With r2SCAN meta-GGA, we obtain for Mn3 Si1 Ta2 [P63/mmc] (remark: metallic, and in good metals electrons carry most of the heat) a ratio of bulk modulus to shear modulus of 1.52, a compressional wave velocity of 5.77 km/s, a vt of 3.42 km/s, a mean acoustic wave velocity of 3.78 km/s, a ΘD of 473 K and an amorphous limit of the lattice thermal conductivity of 1.2 W/(m K). Calculations on Mg2 Sr3 Zn7 [R-3m] with r2SCAN meta-GGA yield a 3d orbital population per Zn atom (occupied states) of 10 and an EF-referenced center of mass of the occupied Zn 3d partial DOS of -7.28 eV. Calculations on Ca13 Rh2 [P-1] with r2SCAN meta-GGA yield an average volume per atom of 38 Å3/atom. Calculations on Mg1 Nd1 Sn1 [I4/mmm] with r2SCAN meta-GGA yield an unscreened plasma energy of the conduction electrons of 2.93 eV, an unscreened plasma energy (minimum over polarisation directions) of 2.06 eV, a lowest bulk plasmon energy of 13.05 eV, a solar absorptance of an opaque sample of 52 %, a T_vis of a 10 nm film of 30 % and a width of the hyperbolic frequency range of 0.00 eV. With r2SCAN meta-GGA, we obtain for PtAuSb [C2/m] a nearest-neighbour bond length d(Pt–Sb) of 2.69 Å and a NN Au–Au separation of 2.73 Å. Calculations on Au1 Mn1 Ni4 [F-43m] with r2SCAN meta-GGA yield a NN Ni–Ni separation of 2.35 Å, a nearest-neighbour bond length d(Mn–Ni) of 2.76 Å and a nearest-neighbour bond length d(Ni–Au) of 2.76 Å. With r2SCAN meta-GGA, we obtain for Ge4 Li3 Ni4 [I-43m] an average Bader charge of Li of 0.89 e, an average Bader charge of Ni of -0.43 e and an average Bader charge of Ge of -0.23 e. Calculations on Sc2CrSi2 [C2/m] with r2SCAN meta-GGA yield an average QTAIM atomic volume of Sc of 12.1 Å³, an average QTAIM atomic volume of Cr of 15.0 Å³ and an average QTAIM atomic volume of Si of 24.3 Å³.